Simulation summary

Compound, Space group, System, Method, Remark, Result
triplite lithium copper fluorosulfate, -, -, HSE06, -, high-frequency dielectric constant ε∞ 2.65; refractive index n 1.63; Δn 0.148; reflectance R (hν < Eg) 0.057; electronic part of the polarisability (αel) 7.42 Å³ per formula unit
ErCrTeO6, P-31c, at 600 K, r2SCAN+U, -, third-order force as a percentage of the second-order force for classical thermal displacements 19; four-phonon scattering as a percentage of all scattering of heat-carrying phonons 8; coherence contribution to lattice thermal conductivity in percent 7
CaAl2Si2-type As2BaCd2, -, hole carriers, r2SCAN with spin–orbit coupling, "The undoped crystal's own electrons and holes change the coefficient by 10 μV/K or more up to 10¹⁹ per cm³ at 900 K, and the second set's often at heavier doping and lower temperature too. Those values hang on the gap, and on giving electrons and holes the same relaxation time. r2SCAN usually makes a gap too narrow. HSE06 gives these bands a gap of 0.88 eV", thermopower S with 1e+18 carriers/cm³ at 900 K 129 uV/K; thermopower S with 1e+19 carriers/cm³ at 900 K 402 uV/K; thermopower S with 1e+20 carriers/cm³ at 900 K 234 uV/K; thermopower S with 1e+21 carriers/cm³ at 900 K 106 uV/K
SScSe, P-1, conduction electrons, r2SCAN with spin–orbit coupling, "The undoped crystal's own electrons and holes change the coefficient by 10 μV/K or more up to 10¹⁸ per cm³ at 900 K, and the second set's often at heavier doping and lower temperature too. Those values hang on the gap, and on giving electrons and holes the same relaxation time. r2SCAN usually makes a gap too narrow. HSE06 gives these bands a gap of 1.94 eV", maximum PF/τ at 300 K 41 ×10¹⁰ W/(m K² s); maximum PF/τ at 600 K 64 ×10¹⁰ W/(m K² s); maximum PF/τ at 900 K 73 ×10¹⁰ W/(m K² s)
α-MnMoO4-type chromium vanadate, -, -, r2SCAN+U and HSE06, -, strongest IR peak position 628 cm⁻¹; IR intensity of the most intense mode 1231 km/mol; summed IR intensity ΣI_IR 6596 km/mol; highest polar longitudinal optical phonon frequency 1043 cm⁻¹
stillwellite-type barium borophosphate, -, at 600 K, r²SCAN, -, median mean free path of heat-carrying phonons 2.8 nm; median group velocity of heat-carrying phonons 3.0 km s⁻¹; median τph (heat carriers) 1.4 ps
Ag2HfO6Te, R3, conduction electrons, HSE06 with spin–orbit coupling, -, maximum PF/τ at 300 K 2.6 ×10¹⁰ W/(m K² s); maximum PF/τ at 600 K 7.1 ×10¹⁰ W/(m K² s); maximum PF/τ at 900 K 13 ×10¹⁰ W/(m K² s)
lithium niobite (LiNbO2), -, "Li 1s core-level photoemission, reference: lithium, in space group 229", r²SCAN, -, VBM-referenced binding energy (BE) 55.61 eV; core-level shift 0.91 eV; initial-state BE shift -1.05 eV; final-state contribution to the core-level shift 1.96 eV
GdOPZn, R-3m, -, r²SCAN, -, "root mean square atomic displacement (Gd, ∥ c, 298 K) 0.068 Å; √⟨u_⊥c²⟩ of Gd at 298 K 0.068 Å; root mean square atomic displacement (Zn, ∥ c, 298 K) 0.099 Å; √⟨u_⊥c²⟩ of Zn at 298 K 0.089 Å; root mean square atomic displacement (P, ∥ c, 298 K) 0.076 Å; √⟨u_⊥c²⟩ of P at 298 K 0.079 Å"
tellurium trioxide, C2/m, at 600 K, r2SCAN+rVV10, -, wavenumber below which vibrational modes carry 50% of the heat current 67 cm⁻¹; wavenumber below which vibrational modes carry 90% of the heat current 194 cm⁻¹
Ti5Al2C3, R-3m, -, r²SCAN, -, F_vib including zero-point energy at 50 K 69 meV/atom; F_vib including zero-point energy at 100 K 69 meV/atom; F_vib including zero-point energy at 200 K 62 meV/atom; F_vib including zero-point energy at 298 K 48 meV/atom; F_vib including zero-point energy at 600 K -29 meV/atom; F_vib including zero-point energy at 1000 K -188 meV/atom
delafossite AgO2Sc, R-3m, -, r²SCAN, -, one-dimensional rms displacement of Ag atoms at 0 K 0.044 Å; one-dimensional rms displacement of Sc atoms at 0 K 0.042 Å; one-dimensional rms displacement of O atoms at 0 K 0.053 Å
FLu3O12Se4, P63, -, r²SCAN, -, average phonon frequency of the Lu atoms 128 cm⁻¹; average phonon frequency of the Se atoms 268 cm⁻¹; average phonon frequency of the O atoms 435 cm⁻¹; average phonon frequency of the F atoms 299 cm⁻¹
LaNOSr, Pmma, -, r²SCAN, -, average phonon frequency of the Sr atoms 143 cm⁻¹; average phonon frequency of the La atoms 131 cm⁻¹; average phonon frequency of the O atoms 293 cm⁻¹; average phonon frequency of the N atoms 353 cm⁻¹
K2Mo2O5(C2O4)2·2H2O, P21/c, -, r2SCAN+U and r2SCAN+U+rVV10, -, high-frequency dielectric constant ε∞ 2.78; ionic permittivity 3.55; refractive index n 1.67; Δn 0.219; reflectance R (hν < Eg) 0.063; electronic part of the polarisability (αel) 30.0 Å³ per formula unit
MnPd3O8, R-3m, -, r²SCAN, -, average phonon frequency of the Mn atoms 325 cm⁻¹; average phonon frequency of the Pd atoms 266 cm⁻¹; average phonon frequency of the O atoms 494 cm⁻¹
Ag3CrF6, R-3c, -, r2SCAN+U and HSE06, -, highest polar longitudinal optical phonon frequency 582 cm⁻¹
AgCl2Cs, P4/nmm, -, r2SCAN+rVV10, -, one-dimensional rms displacement of Cs atoms at 0 K 0.052 Å; one-dimensional rms displacement of Ag atoms at 0 K 0.054 Å; one-dimensional rms displacement of Cl atoms at 0 K 0.070 Å
spinel MgS4Y2, Fd-3m, at 300 K, r²SCAN, -, phonon thermal conductivity 8.6 W/m·K; lattice contribution to thermal conductivity in the isotopically pure limit 8.7 W/m·K; lattice thermal conductivity at a crystallite size of 100 nm 4.2 W/m·K; thermal diffusivity due to phonons 5.6 mm²/s; heat capacity at constant volume (Cv) 1.53 MJ/(m³ K); heat-capacity-weighted relative anharmonic linewidth (% of phonon frequency) 1.1
AgBiMo2O8, I-4m2, -, r2SCAN with spin–orbit coupling, -, intrinsic thermopower at 900 K -827 uV/K
double perovskite Ba2HoO6Sb, -, conduction electrons, r2SCAN with spin–orbit coupling, -, maximum PF/τ at 300 K 6.6 ×10¹⁰ W/(m K² s); maximum PF/τ at 600 K 23 ×10¹⁰ W/(m K² s); maximum PF/τ at 900 K 43 ×10¹⁰ W/(m K² s)
BaPtTe, P63/mmc, -, r2SCAN+rVV10, -, one-dimensional rms displacement of Ba atoms at 298 K 0.102 Å; one-dimensional rms displacement of Pt atoms at 298 K 0.107 Å; one-dimensional rms displacement of Te atoms at 298 K 0.096 Å
hexagonal Cs2F6FeNa, R-3m, -, r2SCAN+U, -, avg. on-site spring constant k of Cs 39 N/m; avg. on-site spring constant k of Na 64 N/m; avg. on-site spring constant k of Fe 336 N/m; avg. on-site spring constant k of F 90 N/m
Ba2O8Zr3, C2/m, -, r²SCAN, -, E_hull 91 meV/atom; cohesive energy 6.91 eV atom⁻¹; density ρ 5.19 g/cm^3